Q: What does LC-ωPBE-D3(BJ)/SMD//B3LYP-D4 give for the reaction of HF with Si(NH2)3(NHSiF3) in water to give SiF4 and Si(NH2)4 (undissociated molecules at 1 mol/L in pure water, no explicit solvent) (remark: checked against only a few measurements; the continuum hydrates HF too weakly)?
A: The Gibbs energy of reaction at 25 °C is -23.5 kJ/mol.

Task: estimate the r²SCAN+rVV10 on r²SCAN geometries result for interstitially incorporated Pt in amorphous Si3N4 (mean over cells' lowest sites) (remark: not checked against measurements; a learned potential made the glass; the guest binds to a flaw of the glass in some cells; charge or spin leaves the guest in some cells).
Answer: transition level above valence band (0/-1) 2.28 eV